First-principles data

Compound & Symmetry & Functional & Result \\
\hline
LaCuAgSi$_{2}$ & #119 & DFT-r2SCAN & electrons per atom (filled shells, Ag 4d) 9.7; band centre from the Fermi level (filled shells, Ag 4d) -5.80 eV; electrons per atom (filled shells, Si 3p) 3.1; band centre from the Fermi level (filled shells, Si 3p) -3.19 eV \\
Ca$_{2}$Zn$_{4}$Al$_{3}$ & #64 & DFT-r2SCAN & electrons per atom (filled shells, Zn 3d) 10; band centre from the Fermi level (filled shells, Zn 3d) -7.58 eV; electrons per atom (filled shells, Al 3p) 3.2; band centre from the Fermi level (filled shells, Al 3p) -2.83 eV \\
ScHf$_{4}$Fe$_{5}$ & #123 & DFT-r2SCAN & electrons per atom (filled shells, Sc 3d) 2.0; band centre from the Fermi level (filled shells, Sc 3d) -1.48 eV; electrons per atom (filled shells, Hf 5d) 3.2; band centre from the Fermi level (filled shells, Hf 5d) -2.33 eV; electrons per atom (filled shells, Fe 3d) 7.0; band centre from the Fermi level (filled shells, Fe 3d) -1.42 eV \\
Co$_{2}$AlGe & #123 & DFT-r2SCAN & electrons per atom (filled shells, Ge 4p) 2.9; band centre from the Fermi level (filled shells, Ge 4p) -5.26 eV \\
Ra$_{2}$AmF$_{8}$ & #12 & DFT-r2SCAN & electrons per atom (filled shells, Am 6d) 1.1; band centre from the valence band top (filled shells, Am 6d) -3.63 eV; electrons per atom (filled shells, Am 5f) 5.7; band centre from the valence band top (filled shells, Am 5f) -1.02 eV; electrons per atom (filled shells, F 2p) 5.6; band centre from the valence band top (filled shells, F 2p) -2.31 eV \\
SrMoO3(HAsO4)·H2O & C2/c & DFT-r2SCAN & electrons per atom (filled shells, Mo 4d) 3.4; band centre from the valence band top (filled shells, Mo 4d) -3.54 eV; electrons per atom (filled shells, H 1s) 0.3; band centre from the valence band top (filled shells, H 1s) -6.71 eV; electrons per atom (filled shells, As 4s) 0.6; band centre from the valence band top (filled shells, As 4s) -8.76 eV \\
RbMn$_{3}$Sb$_{5}$ & #191 & r2SCAN+rVV10 & electrons per atom (filled shells, Rb 4p) 6.0; band centre from the Fermi level (filled shells, Rb 4p) -12.35 eV; electrons per atom (filled shells, Mn 3d) 5.8; band centre from the Fermi level (filled shells, Mn 3d) -2.41 eV; electrons per atom (filled shells, Sb 5s) 1.8; band centre from the Fermi level (filled shells, Sb 5s) -9.43 eV \\
Y$_{2}$Pt$_{4}$CuP$_{3}$ & #115 & DFT-r2SCAN & electrons per atom (filled shells, Y 4d) 2.1; band centre from the Fermi level (filled shells, Y 4d) -3.18 eV; electrons per atom (filled shells, Pt 5d) 8.8; band centre from the Fermi level (filled shells, Pt 5d) -4.32 eV; electrons per atom (filled shells, Cu 3d) 9.7; band centre from the Fermi level (filled shells, Cu 3d) -3.06 eV \\
RbAg$_{2}$AsS$_{4}$ & #23 & r2SCAN+rVV10 & electrons per atom (filled shells, As 4p) 2.7; electrons per atom (filled shells, S 3p) 4.7; band centre from the valence band top (filled shells, S 3p) -3.42 eV \\
C$_{6}$H$_{22}$BiCl$_{6}$N$_{3}$O & #2 & r2SCAN+rVV10 & electrons per atom (filled shells, Cl 3p) 5.6; band centre from the valence band top (filled shells, Cl 3p) -1.47 eV \\
TaNbMoFe & #216 & DFT-r2SCAN & electrons per atom (filled shells, Fe 3d) 6.8; band centre from the Fermi level (filled shells, Fe 3d) -2.01 eV \\
Pt$_{6}$AgSn & #123 & DFT-r2SCAN & electrons per atom (filled shells, Pt 5d) 9.0; band centre from the Fermi level (filled shells, Pt 5d) -3.15 eV; electrons per atom (filled shells, Ag 4d) 9.8; band centre from the Fermi level (filled shells, Ag 4d) -4.32 eV; electrons per atom (filled shells, Sn 5s) 1.4; band centre from the Fermi level (filled shells, Sn 5s) -8.45 eV \\
BaPdPt & #74 & DFT-r2SCAN & electrons per atom (filled shells, Ba 5p) 5.9; band centre from the Fermi level (filled shells, Ba 5p) -13.90 eV; electrons per atom (filled shells, Pd 4d) 9.5; band centre from the Fermi level (filled shells, Pd 4d) -2.84 eV; electrons per atom (filled shells, Pt 5d) 9.3; band centre from the Fermi level (filled shells, Pt 5d) -2.98 eV \\
MgCd$_{2}$Se$_{2}$S & #36 & r2SCAN+rVV10 & electrons per atom (filled shells, Cd 4d) 10; band centre from the valence band top (filled shells, Cd 4d) -7.52 eV; electrons per atom (filled shells, Se 4p) 5.3; band centre from the valence band top (filled shells, Se 4p) -1.65 eV; electrons per atom (filled shells, S 3p) 5.3; band centre from the valence band top (filled shells, S 3p) -2.10 eV \\
NH$_{4}$AgBr$_{3}$ & #115 & DFT-r2SCAN & electrons per atom (filled shells, Br 4p) 5.5; band centre from the Fermi level (filled shells, Br 4p) -1.95 eV \\
FeCo$_{5}$Ni$_{12}$ & #65 & DFT-r2SCAN & electrons per atom (filled shells, Fe 3d) 6.6; band centre from the Fermi level (filled shells, Fe 3d) -3.42 eV; electrons per atom (filled shells, Co 3d) 7.7; band centre from the Fermi level (filled shells, Co 3d) -2.96 eV; electrons per atom (filled shells, Ni 3d) 8.8; band centre from the Fermi level (filled shells, Ni 3d) -2.34 eV \\
Rb3KU2Se6 & C2/m & r2SCAN+rVV10 & electrons per atom (filled shells, Rb 4p) 6.0; band centre from the valence band top (filled shells, Rb 4p) -11.33 eV; electrons per atom (filled shells, K 3p) 6.0; band centre from the valence band top (filled shells, K 3p) -13.45 eV; electrons per atom (filled shells, U 6d) 2.3; electrons per atom (filled shells, U 5f) 2.9 \\
RhPt & #141 & DFT-r2SCAN & electrons per atom (filled shells, Rh 4d) 8.2; band centre from the Fermi level (filled shells, Rh 4d) -2.91 eV; electrons per atom (filled shells, Pt 5d) 8.9; band centre from the Fermi level (filled shells, Pt 5d) -3.82 eV \\
FeRh$_{3}$Sb$_{8}$ & #10 & DFT-r2SCAN & electrons per atom (filled shells, Fe 3d) 6.8; band centre from the Fermi level (filled shells, Fe 3d) -2.48 eV; electrons per atom (filled shells, Rh 4d) 8.4; band centre from the Fermi level (filled shells, Rh 4d) -2.86 eV; electrons per atom (filled shells, Sb 5s) 1.7; band centre from the Fermi level (filled shells, Sb 5s) -9.48 eV \\
C$_{24}$H$_{18}$Cl$_{2}$N$_{4}$O$_{2}$ & #2 & r2SCAN+rVV10 & electrons per atom (filled shells, N 2p) 3.4; band centre from the valence band top (filled shells, N 2p) -5.03 eV; electrons per atom (filled shells, Cl 3p) 5.7; band centre from the valence band top (filled shells, Cl 3p) -0.55 eV \\
LiLuPtPb & #216 & DFT-r2SCAN & electrons per atom (filled shells, Pb 6s) 1.4; band centre from the Fermi level (filled shells, Pb 6s) -9.61 eV; electrons per atom (filled shells, Pb 6p) 3.2; band centre from the Fermi level (filled shells, Pb 6p) -3.24 eV \\
CoNi$_{14}$As & #38 & DFT-r2SCAN & electrons per atom (filled shells, Co 3d) 7.8; band centre from the Fermi level (filled shells, Co 3d) -2.67 eV; electrons per atom (filled shells, Ni 3d) 8.8; band centre from the Fermi level (filled shells, Ni 3d) -2.34 eV; electrons per atom (filled shells, As 4s) 1.7; band centre from the Fermi level (filled shells, As 4s) -12.82 eV \\
TlAgPuCl5 & C2/c & r2SCAN+U & electrons per atom (filled shells, Tl 6s) 2.0; band centre from the valence band top (filled shells, Tl 6s) -3.88 eV; electrons per atom (filled shells, Tl 6p) 0.6; electrons per atom (filled shells, Ag 4d) 9.9; band centre from the valence band top (filled shells, Ag 4d) -2.10 eV; electrons per atom (filled shells, Pu 6d) 1.7 \\
LaSbO & #139 & DFT-r2SCAN & electrons per atom (filled shells, La 5d) 1.4; band centre from the Fermi level (filled shells, La 5d) -4.29 eV; electrons per atom (filled shells, La 4f) 0.2; band centre from the Fermi level (filled shells, La 4f) -3.41 eV; electrons per atom (filled shells, Sb 5s) 1.7; band centre from the Fermi level (filled shells, Sb 5s) -9.28 eV \\